HISS predicts that Mo substituting for W in TaW2 in I4/mmm (1 in 18) has a density of states within about 0.4 eV of the Fermi energy of 0.393 states/eV per atom. optB86b-vdW predicts that silver replacing ruthenium in RuRh4Al5 in P4/mmm (1 of 4 replaced) has a density of states within about 0.4 eV of the Fermi energy of 0.271 states/eV per atom.